DFT results

formula  space group  system  method  remark  result
HfTi2ZrO8  Amm2, No. 38  -  PBEsol  -  ρ 6.607 g/cc; mean nearest-neighbor separation 1.983 angstrom; lattice parameter along the a axis 3.477 angstrom; cell parameter along the b axis 6.956 angstrom; length of lattice vector c 10.26 angstrom; Hf–neighbour distance averaged over the 8 closest atoms 2.208 angstrom
GeSi3C3Sn  R3m, No. 160  neutral V_Si defect (site 3 of 3), 32-atom simulation cell, with respect to the elemental phases  r²SCAN  doubtful  defect formation energy -0.3 eV